Calculated properties

* bare m-WO3(001), reaction AlMe3 → AlMe2* + Me* (dissociative adsorption), 1.08 nm² supercell: rev-vdW-DF2//r²SCAN+rVV10 (remark: r2SCAN+rVV10 missed its lab check on barriers) apparent barrier referenced to separated reactants -0.35 eV, backward barrier from an intermediate 0.43 eV
* TiAl3 (titanium trialuminide) (space group I4/mmm), D0₂₂, (010)[100] shear, other stress components relaxed: DFT (r2SCAN) volume strain εV under 1.4% applied shear strain 0.0 %, volume strain εV under 3.5% applied shear strain 0.1 %, volume strain εV under 7% applied shear strain 0.6 %, volume strain εV under 10.5% applied shear strain 1.4 %, volume strain εV under 14% applied shear strain 2.4 %, volume strain εV under 17.5% applied shear strain 3.6 %
* β-gallium oxide (space group C2/m), nearest-neighbor V_O–Al_Ga pair, O site: 3-fold Ga coordination, mean distance 1.91 Å, Ga site: 6-fold O coordination, mean distance 2.00 Å, net moment 1 μB (q = +1) and 0 μB (q = 0), metastable geometry for q = 0: HISS (remark: one charge is never the lowest (negative U); the pair isn't bound at some charges; this method missed its lab check) (0/1+) level relative to the valence band maximum 3.54 eV, donor ionization energy (0/1+) 1.85 eV
* one H substituting for O in amorphous In-Ga-Sn oxide (In:Ga:Sn = 4:1:1), 0 charge state, H–Sn and H–In bond lengths 1.82 and 1.95 Å, shortest H···O distance 2.75 Å: DFT (r2SCAN) (remark: a learned potential made the glass) net charge on H by Bader partitioning -0.47 e
* an intermediate of the gas-phase ligand exchange Ti(N(CH3)2)4 + SiH2I2 → Ti(N(CH3)2)3I + SiH2IN(CH3)2, singlet, with both the old and the new bonds: ωB97X-D3(BJ) S − S(separated reactants) at 298 K and 1 bar -215.0 J/(mol K), net Hirshfeld charge on the first reactant moiety 0.20 e
* aqueous Si-Cl bond breaking on post-halogen-etch Si (Si(SiH3)3-Cl cluster) with HF as the attacking species, explicit solvation by 4 further H2O, 1 mol dm⁻³ etchant, direct mechanism involving no adduct, as an alternative to the lowest route found: PBE0-D3(BJ)/SMD//B3LYP-D4 (remark: this method missed its lab check) Gibbs free energy of activation ΔG‡ at 25 °C for the greatest climb from the reactants or any previously reached minimum 43.8 kJ/mol
* zinc-blende gallium arsenide, nearest-neighbor H_i–V_As pair, spin moment 0 μB at q = 0, 1 μB at q = -1, metastable structure at q = 0 and -1: HSE06 + one-dimensional multiphonon theory (remark: one charge is never the lowest (negative U); such values missed their lab check badly, and real capture can be far faster) direct MPE electron capture cross section at 300 K (initial charge 0) 3.9e-16 cm², direct MPE electron capture cross section at 150 K (initial charge 0) 8.3e-17 cm², direct MPE electron capture cross section at 450 K (initial charge 0) 5.7e-16 cm², electron capture coefficient Cn at 300 K by direct multiphonon capture, initial charge state 0 1.9e-08 cm³/s, Ea of the electron capture cross section around 300 K, defect initially in charge state 0 0.03 eV
* ferroelectric lithium niobate, Sr_Nb defect: DFT (r2SCAN) minimum Sr–O interatomic distance in charge state -3 2.28 Å, off-center distance of the Sr dopant, charge state -3 0.13 Å